First-principles data

Compound & Symmetry & Case & Theory & Theoretical electronic band gap [eV] & experimental value \\
\hline
rock-salt GaTe & Fm-3m & (001) surface, 14.5 Å film & HSE06 hybrid DFT & 0.00 & bulk GaTe (layered, C2/m): band gap 1.8 eV (0 K) \\
WCuAl & P3$_{1}$12 & (0001) surface, 8.5 Å film & DFT (PBEsol) & 0.00 & - \\
ordered SrS$_{0.2}$Se$_{0.8}$ & I4/mmm & (100) surface, 4.4 Å film & HSE06 hybrid DFT & 3.19 & - \\
RhNiSi$_{4}$ & R$\bar{3}$m & (11$\bar{2}$0) surface, 3.9 Å film & DFT (PBEsol) & 0.00 & - \\
Ti5ZnSb2 & I4/mcm & (101) surface, 11.4 Å film & HSE06 hybrid DFT & 0.00 & - \\
Cs$_{2}$PdH$_{4}$ & P4$_{2}$/mnm & (100) surface, 9.2 Å film & WC & 3.13 & - \\
K$_{2}$SCl$_{6}$ & Fm$\bar{3}$m & - & r2SCAN meta-GGA & 2.18 & - \\
diiron trioxide (Fe$_{2}$O$_{3}$) & - & slab model of the (100) surface, about 10 Å thick & r2SCAN meta-GGA & 0.00 & - \\
potassium metatantalate (KTaO$_{3}$) & Amm2 & - & r2SCAN meta-GGA & 2.59 & KTaO3 (perovskite): band gap 3.5 eV (indirect) \\
W$_{2}$PtAl$_{3}$ & R$\bar{3}$m & - & BLYP & 0.00 & - \\
K$_{2}$NaTiOF$_{5}$ & I4mm & (100) surface, 11.7 Å film & HSE12s & 6.36 & - \\
Sr$_{5}$Ca & Pmmn & (010) surface, 18.7 Å film & HSE06 hybrid DFT & 0.00 & - \\